cubic tantalum ruthenium arsenide TaRuAs (space group F-43m, No. 216), (100)-oriented surface, terminated by a half-occupied layer of Ru over TaAs
functional: DFT (r2SCAN)
displacement of surface ruthenium atoms away from the middle of the slab: -0.29 Å

Sr3CaCu4O8 (space group Pmmm), (111) surface, ending in half a plane of SrO over CuO, SrO, CuO and CaO
functional: DFT (r2SCAN)
displacement of surface oxygen atoms away from the middle of the slab: 0.05 Å
displacement of surface strontium atoms away from the middle of the slab: 0.01 Å

orthorhombic scandium indium telluride Sc5In2Te2 (space group Cmce, No. 64), (001)-oriented surface, terminated by 2 Sc over In
functional: DFT (r2SCAN)
displacement of surface scandium atoms away from the middle of the slab: -0.29 Å

Ti2InN MAX phase, (0001)-oriented surface, terminated by a half-occupied layer of In over Ti
functional: DFT (r2SCAN)
displacement of surface indium atoms away from the middle of the slab: -0.03 Å

tetragonal potassium thorium molybdenum oxide K4ThMo4O16 (space group I41/a, No. 88), (100)-oriented surface, terminated by O (out of MoO) over K, O, Mo (out of MoO) and 2 O
functional: DFT (r2SCAN)
displacement of surface oxygen atoms away from the middle of the slab: 0.09 Å

cubic manganese cobalt boride Mn3Co20B6 (space group Fm-3m, No. 225), (100)-oriented surface, terminated by a half-occupied layer of Mn over B
functional: DFT (r2SCAN)
displacement of surface manganese atoms away from the middle of the slab: -0.14 Å

monoclinic Tb4N2Se3 (space group C2/m, No. 12), (31-2)-oriented surface, terminated by N over Tb4Se3
functional: DFT (r2SCAN)
displacement of surface nitrogen atoms away from the middle of the slab: -0.35 Å

Ba5CrN5 (space group C2/m), (001) surface, ending in Ba over N
functional: r2SCAN+rVV10
displacement of surface barium atoms away from the middle of the slab: -0.08 Å